According to r2SCAN+rVV10, triclinic C₁₆H₁₂BF₄FeNO₂ (P-1) has a hole mass (at 5° from a) of 10 m_e, a hole mass (at 22° from the normal to the ab plane) of 24 m_e and a hole mass (at 20° from the normal to the ac plane) of 39 m_e.

At the DFT (r2SCAN) level, TlPuVO6 (C2) shows a hole mass (along b) of 6.3 m_e, a hole mass (at 4° from [10−1]) of 11 m_e and a hole mass (at 5° from [101]) of 26 m_e.

According to r2SCAN+rVV10, rhombohedral K₂GaNpCl₆ (potassium gallium neptunium chloride) (R3) has a hole mass (in the ab plane) of 17 m_e and a hole mass (along c) of 45 m_e.

At the DFT (r2SCAN) level, Ta4Rh5Sb5 (I-4) shows a hole mass (in the ab plane) of 2.6 m_e and a hole mass (along c) of 0.73 m_e.

According to DFT (r2SCAN), NaBa4Ga2B8O18Br3 (P42nm) has a hole mass (along c) of 0.32 m_e.

According to r2SCAN+U, monoclinic CoB₂O₄ (C2/c) has a hole mass (at 22° from c) of 5.3 m_e, a hole mass (along b) of 10 m_e and a hole mass (at 22° from the normal to the bc plane) of 14 m_e.

According to DFT (r2SCAN), MgV2O6 (P21) has a hole mass (along a) of 1.1 m_e and a hole mass (along b) of 2.9 m_e.

According to r2SCAN+rVV10, rhombohedral NaLi₂AsBr₆ (R3) has a hole mass (in the ab plane) of 2.6 m_e and a hole mass (along c) of 4.1 m_e.

According to r2SCAN+rVV10, rhombohedral Th₂H₂SeS₂ (R-3m) has a hole mass (in the ab plane) of 1.8 m_e and a hole mass (along c) of 1.9 m_e.

According to DFT (r2SCAN), rhombohedral La₃EuHf₄O₁₄ (lanthanum europium hafnium oxide) (R-3m) has a hole mass (in the ab plane) of 5.5 m_e and a hole mass (along c) of 4.4 m_e.

At the r2SCAN+rVV10 level, monoclinic Ge₂P₂Se₆ (Pc) shows a hole mass (along b) of 1.2 m_e, a hole mass (at 10° from a) of 1.6 m_e and a hole mass (at 10° from the normal to the ab plane) of 4.7 m_e.

At the DFT (r2SCAN) level, monoclinic Tl₃Ca₂OsO₆ (thallium calcium osmium oxide) (C2/m) shows a hole mass (at 2° from [101]) of 1.1 m_e, a hole mass (at 9° from [10−1]) of 5.9 m_e and a hole mass (along b) of 10 m_e.

According to r2SCAN+U, tetragonal NiAlCrO₄ (nickel aluminum chromium oxide) (P4₁22) has a hole mass (in the ab plane) of 33 m_e and a hole mass (along c) of 8.9 m_e.

According to r2SCAN+rVV10, monoclinic Rb₂CaThTe₄ (rubidium calcium thorium telluride) (P2/m) has a hole mass (along b) of 0.59 m_e, a hole mass (at 4° from a) of 1.0 m_e and a hole mass (at 4° from the normal to the ab plane) of 3.1 m_e.

At the r2SCAN+rVV10 level, triclinic AuAlBr₃Cl (P1) shows a hole mass (at 5° from c) of 0.43 m_e, a hole mass (at 4° from [1−10]) of 2.7 m_e and a hole mass (at 24° from [11−1]) of 4.1 m_e.

According to r2SCAN+rVV10, triclinic C₆H₈Li₂O₁₀S₂ (P-1) has a hole mass (at 3° from c) of 4.9 m_e and a hole mass (at 14° from [1−10]) of 22 m_e.

According to r2SCAN+U, MgFeV(P2O7)2 (P1) has a hole mass (at 7° from a) of 9.2 m_e and a hole mass (at 15° from [11−1]) of 29 m_e.

At the r2SCAN+U level, CaZnMn3Si5O15 (P-1) shows a hole mass (along a) of 1.8 m_e.

According to r2SCAN+U+rVV10, C4H20MnN4O18V6 (P-1) has a hole mass (at 7° from [10−1]) of 5.8 m_e and a hole mass (at 13° from [101]) of 42 m_e.

According to r2SCAN+rVV10, monoclinic CsPuGeTe₃ (P2₁/m) has a hole mass (along b) of 0.94 m_e, a hole mass (at 4° from the normal to the ab plane) of 4.3 m_e and a hole mass (at 4° from a) of 20 m_e.

According to DFT (r2SCAN), rhombohedral Y₄Ti₃GeO₁₄ (R-3m) has a hole mass (in the ab plane) of 1.1 m_e and a hole mass (along c) of 2.1 m_e.

At the DFT (r2SCAN) level, Na4H2O (Pbam) shows a hole mass (along c) of 1.0 m_e.

According to r2SCAN+U, monoclinic CrV₅O₁₂ (chromium vanadium oxide) (C2) has a hole mass (at 5° from [10−1]) of 7.9 m_e, a hole mass (along b) of 15 m_e and a hole mass (at 28° from the normal to the ab plane) of 27 m_e.

At the r2SCAN+rVV10 level, Ba3SrS4 (P4/mmm) shows a hole mass (in the ab plane) of 0.86 m_e and a hole mass (along c) of 1.1 m_e.

At the r2SCAN+U level, monoclinic AgCo₃(HPO₄)₂(PO₄) (C2/c) shows a hole mass (at 20° from [10−1]) of 7.2 m_e, a hole mass (along b) of 12 m_e and a hole mass (at 15° from [101]) of 14 m_e.

At the r2SCAN+rVV10 level, LiBaSbS3 (Pbam) shows a hole mass (along b) of 1.2 m_e, a hole mass (along a) of 1.4 m_e and a hole mass (along c) of 9.2 m_e.

At the r2SCAN+rVV10 level, triclinic C₈H₈BrNO₄S (P-1) shows a hole mass (at 7° from [01−1]) of 3.6 m_e, a hole mass (at 18° from [111]) of 19 m_e and a hole mass (at 26° from the normal to the bc plane) of 34 m_e.

According to DFT (r2SCAN), monoclinic Ag₂PbGeF₈ (P2/m) has a hole mass (along b) of 4.7 m_e and a hole mass (at 4° from c) of 14 m_e.

According to r2SCAN+rVV10, monoclinic Fr₂Mg₂S₃ (francium magnesium sulfide) (C2/m) has a hole mass (along b) of 0.97 m_e, a hole mass (at 16° from the normal to the ab plane) of 19 m_e and a hole mass (at 16° from a) of 35 m_e.

At the DFT (r2SCAN) level, monoclinic Pr₂Ta₂O₇Cl₂ (C2/m) shows a hole mass (along b) of 1.2 m_e, a hole mass (at 14° from a) of 4.4 m_e and a hole mass (at 14° from the normal to the ab plane) of 14 m_e.

According to r2SCAN+rVV10, C23H30O9 (P1) has a hole mass (at 19° from [1−1−1]) of 14 m_e and a hole mass (at 20° from the normal to the ac plane) of 36 m_e.

According to r2SCAN+U+rVV10, monoclinic K₃MoCl₆ (potassium molybdenum chloride) (P2₁/c) has a hole mass (at 3° from a) of 7.5 m_e and a hole mass (along b) of 16 m_e.